DFT results

1. Ti2SiGeO8 in Immm, +1% biaxial strain in the (001) plane: PET-MAD-S 1.6 (machine-learned potential) strain energy 4.213 meV/atom, mean in-plane stress (negative in compression) 6.921 GPa
2. trigonal In3GaSe4 in P3m1, +1% biaxial strain parallel to (11-20), zero out-of-plane strain: MACE-MPA-0+D3(BJ) (machine-learned potential) strain energy 1.235 meV/atom, mean in-plane stress (negative in compression) 0.660 GPa
3. orthorhombic Pb3S2Se in Immm, [100] axis strained uniaxially by +0.75%: PBEsol strain energy 0.287 meV/atom, σ_uniaxial (tensile > 0) 0.462 GPa
4. Ta5TiC6 in Cmmm, -0.75% uniaxial strain along [100]: PBEsol strain energy 1.377 meV/atom, σ_uniaxial (tensile > 0) -5.235 GPa